Calculated properties

When a C atom (bonded to 3 H and In; one of 3 alike) of intact adsorbed InMe3 on hydroxylated α-cristobalite SiO2(101) (single silanols, 4.9 OH/nm²) (at a coverage of 0.61/nm²) is calculated with HSE06 ΔSCF on r2SCAN+rVV10 geometries (remark: its lab check passed, but had no case like this), the core-level C 1s binding energy (from the vacuum level of the adsorbate-free surface, calibrated to one measured line) is 288.62 eV.